Compound & Functional & Remark & Result \\
\hline
YLF(101) (scheelite type) with a platinum(001) overlayer & r²SCAN+rVV10 & this method failed a lab check: a work of adhesion's change between two substrates & work of separation 0.54 J/m²; work of adhesion (at most twice the metal's surface energy) 0.54 J/m²; contact angle 142 degrees \\
trinickel silicide (100)/t-ZrO2(001) interface & r²SCAN+rVV10 & - & shortest distance across 1.94 Å; interface dipole 0.41 eV \\